First-principles data

LaCuOTe (P4/nmm, no. 129) | r2SCAN meta-GGA | volume 20 A^3/atom
Sc4Mg3Cu (Im-3m, no. 229) | r2SCAN meta-GGA | volume 21 A^3/atom